{"compound": "Mg2LiCuV2O8", "space_group": "Amm2", "method": "MS0", "mixing energy relative to MgCuVO4 and MgLiVO4 in the Cmcm structure [meV atom⁻¹]": 0.880}